Mg2CdHgZn2Te6 (C2) was studied in HSE (remark: doubtful: it includes the strain energy of another functional's geometry), where its mixing enthalpy with respect to Imm2 MgHgZnTe3 and Imm2 MgCdZnTe3 equals 0.280 meV per atom.